| Crystal | Space group | Method | Remark | E_form [eV per atom] |
|---|---|---|---|---|
| Y₂ScGaN (yttrium scandium gallium nitride) | P4/mmm | r²SCAN | - | -1.2 |
| In₂Ga₂AsP₃ | P3m1 | HSE06 | - | -0.4 |
| K₂NaOBr | P4/mmm | MACE-MPA-0 (machine-learned potential) | - | -1.5 |
| ScZrZn | P4/nmm | SevenNet-l3i5 (machine-learned potential) | - | -0.2 |
| CdZn3SeTe3 | R3m | LDA | doubtful: it includes the strain energy of another functional's geometry | -0.4 |
| VTa2Nb2 | C2/m | HSE06 | - | 0.0 |
| intermetallic HfPtZn | Cmcm | HSE06 | - | -1.0 |
| Li₂InYSe₄ (lithium indium yttrium selenide) | P2/m | r²SCAN | - | -1.5 |
| intermetallic Mg₆La₄AgAu | Fmm2 | AM05 | - | -0.2 |
| intermetallic Ru₂CuAl | P4mm | PET-MAD-S 1.6 (machine-learned potential) | - | -0.1 |
| Ca4Au4AsP3 | Imm2 | PBEsol | - | -0.9 |
| K3F2Br | Immm | SevenNet-0 (machine-learned potential) | - | -2.4 |
| HfCo2Ga | Fm-3m | SOGGA | - | -0.5 |
| Mo₄S₅Se₃ | Pm | optB88-vdW | doubtful: it includes the strain energy of another functional's geometry | -0.8 |
| intermetallic NbWMo₂ | F4̄3m | PET-OMAD-S (machine-learned potential) | - | -0.1 |
| Pb₄Cd₂S₃Se₃ | C2/m | MACE-MPA-0 (machine-learned potential) | - | -0.5 |